Formula, Case, Method, Remark, Result
"fluorinated rutile SnO2(110), with 4.7 terminal F and 4.7 bridging F per nm²", "recoil ejection of O from the surface, oxygen at a depth of 2.02 Å from the slab's highest atom, attached through 3 O–Sn bonds, recoiling perpendicularly outward, 0 K, 1.29 nm² cell", r2SCAN molecular dynamics, not checked against measurements, estimated outward translational energy of the desorbed O atom after a recoil of 9.171 eV 0.71 eV; estimated outward translational energy of the desorbed O atom after a recoil of 10.36 eV 2.26 eV
"rearranged form of fluorinated wurtzite ZnO(10-10), with F", "recoil ejection of O from the surface, kick 50° from the outward normal at a random open azimuth to the O atom, which has 3 O-Zn bonds to the surface and lies 1.73 Å below the highest atom, 1.34 nm² cell at 0 K", r2SCAN molecular dynamics, not checked against measurements, estimated outward translational energy of the desorbed O atom after a recoil of 9.03 eV 0.71 eV; estimated outward translational energy of the desorbed O atom after a recoil of 15.05 eV 3.76 eV
uncovered alpha-Al2O3(1-102) surface, "recoil ejection of O from the surface, oxygen at a depth of 0.92 Å from the slab's highest atom, attached through 4 O–Al bonds, recoiling perpendicularly outward, 0 K, 1.22 nm² cell", r2SCAN molecular dynamics, not checked against measurements, estimated outward translational energy of the desorbed O atom after a recoil of 13.66 eV 0.02 eV; estimated outward translational energy of the desorbed O atom after a recoil of 14.41 eV 1.16 eV
"Si0.5Ge0.5 (100) (2×1) dimer-reconstructed surface, one H per dimer atom, with 6.5 extra O/nm²", "recoil ejection of O from the surface, oxygen at a depth of 1.21 Å from the slab's highest atom, attached through 2 O–Si bonds, recoiling perpendicularly outward, 0 K, 1.22 nm² cell", r2SCAN molecular dynamics, not checked against measurements, estimated outward translational energy of the desorbed O atom after a recoil of 12.02 eV 0.12 eV; estimated outward translational energy of the desorbed O atom after a recoil of 12.97 eV 1.65 eV